Simulation summary

hexagonal Hg3InAsSCl4 in P6_3mc, No. 186 was studied in r²SCAN+rVV10, where its average Bader volume of Hg equals 27.8 Å3, its average Bader volume of In equals 16.3 Å3, its average Bader volume of As equals 26.9 Å3, its average Bader volume of S equals 26.8 Å3 and its average Bader volume of Cl equals 30.6 Å3.